1. hexagonal C3SiTa4 (P63/mmc): DFT-PBEsol atomic volume 12.2 Å³ per atom
2. monoclinic Ga3N8Sc2Y3 (Cm): DFT (LDA) atomic volume 12.2 Å³ per atom
3. hexagonal LuPtSn (P-62m), (0001) biaxial strain, ε = +2%: DFT-r2SCAN out-of-plane strain normal to (0001) -3.120 %
4. monoclinic AgAsO3 (C2/c), under +1.8% shear between [100] and [010]: DFT-PBE average nearest-neighbor distance 1.809 Å, distance from oxygen to the closest atom in its first coordination shell 1.667 Å, distance from oxygen to the furthest atom in its first coordination sphere 1.807 Å
5. monoclinic Mn3O6Rh (P21/c): DFT-r2SCAN magnetic moment per atom 1.20 μ_B/atom
6. tetragonal barium iron tantalate (P4/mmm), ε = +2.4% along [100], all other strain components zero: MACE-MPA-0 (machine-learned potential) (remark: not the ground state) elastic strain energy 6.230 meV/atom, σ_uniaxial (tensile > 0) 5.731 GPa
7. rhombohedral Ge9Si (R3m), (0001) plane strained biaxially by -1.5%, remaining dimensions unchanged: Tersoff (force field) elastic strain energy 6.528 meV/atom, mean in-plane stress (negative in compression) -3.222 GPa
8. ilmenite-type MnSnO3 (R-3): DFT-r2SCAN highest spin moment of any atom 4.530 μB
9. monoclinic C2SiZr (Cm), pressurized to 6 GPa: DFT-PBE (remark: doubtful: the gap is so narrow that the bands may be inverted) hole eff. mass (directional harmonic avg.) 1.663 m_0
10. boron nitride, 2D slab, both in-plane lattice constants changed by +0.8%: DFT-PBE calculated minimum direct band gap 4.611 eV
11. ZnSnN2 (P-6m2), +2% uniaxial strain along [1-100]: PET-MAD-S 1.6 (machine-learned potential) atomic volume 12.9 Å³ per atom
12. SnWO5 (Pm), -0.8% biaxial strain in the (001) plane: DFT-PBE (remark: doubtful) hole eff. mass (directional harmonic avg.) 2.132 m_0
13. Cd4SbB3O10 (Cm), -3% biaxial strain in the (010) plane: HSE06@PBE calculated energy band gap 2.84 eV
14. Sr3ZrHfTiO9 (Amm2): DFT (LDA) atomic volume 12.9 Å³ per atom
15. monoclinic In2N8Si3Zn3 (Pm), -0.5% [100] uniaxial strain: DFT-PBEsol calculated energy band gap 0.67 eV
16. trigonal HgMg5S6 (P3m1): PET-OMat-S (machine-learned potential) Hill-averaged shear modulus GH 18.32 GPa, Young's modulus E in the Hill approximation 49.35 GPa, stiffness matrix element C11 79.77 GPa, stiffness matrix element C12 45.62 GPa, stiffness matrix element C13 37.76 GPa, stiffness matrix element C33 81.04 GPa